{"compound": "yttrium vanadium iridium antimonide YVIr₂Sb₂", "space_group": "Pmn2₁", "method": "r2SCAN", "average volume of yttrium atoms by Bader partitioning [Å3]": 14.8, "average volume of vanadium atoms by Bader partitioning [Å3]": 11.3, "average volume of iridium atoms by Bader partitioning [Å3]": 24.9, "average volume of antimony atoms by Bader partitioning [Å3]": 24.4}
{"compound": "cobalt neptunium bromide Co₂NpBr₈", "space_group": "C2/m", "method": "r2SCAN+U+rVV10 shifted to the HSE06 gap", "zero-frequency electronic refractive index": 2.02, "high-frequency dielectric constant ε∞": 4.07, "index of refraction at 589 nm": 2.31, "zero-frequency electronic birefringence Δn(0)": 0.127, "refractive-index anisotropy at 589 nm": 0.311, "direct optical absorption onset E_onset at 1 μm⁻¹ [eV]": 2.08}
{"compound": "C₉H₉BrO₃", "space_group": "P2₁", "method": "r2SCAN + spin-orbit coupling", "r2SCAN Eg w/ SOC [eV]": 3.79}
{"compound": "In₄PbBi₃ intermetallic", "space_group": "I4/mcm", "method": "r2SCAN+rVV10", "mean Bader charge on indium atoms [e]": 0.18, "mean Bader charge on lead atoms [e]": 0.29, "mean Bader charge on bismuth atoms [e]": -0.34}
{"compound": "calcium iridium aluminum silicide Ca₃IrAl₃Si₂", "space_group": "P6̄2m", "method": "r2SCAN", "real relative permittivity (n² − k²) at 633 nm": 5.9, "ε2 at 633 nm": 18}
{"compound": "FeSb₂Se₄", "space_group": "C2/m", "method": "r2SCAN+rVV10", "elastic constant C44 [GPa]": 1.1, "elastic constant C55 [GPa]": 15.8, "elastic constant C66 [GPa]": 37.7, "elastic constant C15 [GPa]": 3.4, "elastic constant C25 [GPa]": 0.1, "elastic constant C35 [GPa]": 0.3}
{"compound": "hafnium titanium tin carbide HfTiSnC", "space_group": "P6₃mc", "method": "r2SCAN", "average interband ε₂ between 800 and 2500 nm": 24}
{"compound": "MgGeTe2", "space_group": "R-3m", "method": "r2SCAN+rVV10 shifted to the HSE06 gap", "ordinary index no at 589 nm (E ⊥ c)": 6.17, "nc(589 nm)": 5.57}
{"compound": "Zr2Pd9Sb", "space_group": "P4/mmm", "method": "r2SCAN", "modulus of rigidity (G) [GPa]": 72.4, "Young's modulus (Y) [GPa]": 191, "Poisson coefficient": 0.32, "crystal density [g/cc]": 10.9, "bulk modulus [GPa]": 175, "universal anisotropy index (5G_V/GR + KV/KR − 6)": 0.16}
{"compound": "Ti₅PtZn₄ intermetallic", "space_group": "P4/mmm", "method": "r2SCAN", "enthalpy of formation [eV per atom]": -0.4}
{"compound": "Sc5Pd2As", "space_group": "I4/mcm", "method": "r2SCAN", "Sc–Pd nearest-neighbor distance [Å]": 2.65, "Sc–As nearest-neighbor distance [Å]": 2.90}
{"compound": "K₂Ge(OH)₆", "space_group": "R3̄", "method": "r2SCAN", "electron effective mass m* [m_0]": 0.44}